Computed values

When the band of the Si-O stretch of OH bonded to Si (mixed with the motion of the slab's own bonds; 2 modes per cell) at the reacting site after the step O-H* + O-SiMe2(NMe2)* → (O)2SiMe2* + HNMe2 (earlier: SiMe2(NMe2)2 binds at O-H and loses NMe2 as HNMe2) on amorphous SiO₂ with a surface OH density of 4.1 nm⁻² (supercell cross-section 1.5 nm²) is calculated with DFT (PBEsol) (remark: not checked against measurements; one small patch, and a learned potential made the glass; the product may have lower forms), the integrated IR absorption intensity per cell, polarised along the surface normal is 70 km/mol. When the band of the C-H stretch of CH2 bonded to C and N (the lower in wavenumber of 2 such; 3 modes per cell) at the reacting site after the step Si-H* + Hf(NEtMe)4 → Si-Hf(NEtMe)3* + HNEtMe on Si(111) with 100% of its topmost atoms present as Si–H (one H each) (supercell cross-section 1.2 nm²) is calculated with DFT (PBEsol) (remark: not checked against measurements; the product may have lower forms), the integrated IR absorption intensity per cell, polarised along the surface normal is 110 km/mol.